DFT results

When R3m InGaZnO₄ with 11.1% of the Zn atoms replaced by Ge (1.4×10²¹ cm⁻³) (non-SOC calculation, crystal with distinct Ga and Zn layers, ordered array of charge-neutral dopants, undoped lattice constants from r2SCAN) is calculated with DFT-r2SCAN (remark: not checked against measurements), the calculated undoped band-gap energy E_g0 is 1.749 eV. When Si:Sb (Fd-3m, [Sb] = 3.9×10²⁰ cm⁻³, 0.781% of Si sites) (neutral dopants arranged periodically, fixed undoped r2SCAN cell, without spin-orbit interaction) is calculated with TASK on r²SCAN geometries (remark: not checked against measurements), the calculated undoped band-gap energy E_g0 is 1.024 eV. When Ge:P (Fd-3m, [P] = 8.1×10²⁰ cm⁻³, 1.85% of Ge sites) (periodic neutral impurities, r2SCAN lattice of the undoped host, spin-orbit coupling neglected, conduction band minimum taken at the L point) is calculated with TASK on r²SCAN geometries (remark: not checked against measurements; the band edge that is followed isn't the host's outermost in this method), the calculated undoped band-gap energy E_g0 is 0.785 eV. When Si (Fd-3m) with Te on 1.85% of the Si sites (9.2×10²⁰ cm⁻³) (periodic array of neutral dopants, at the undoped r2SCAN lattice, no spin-orbit coupling) is calculated with TASK on r²SCAN geometries (remark: not checked against measurements), the calculated undoped band-gap energy E_g0 is 1.024 eV.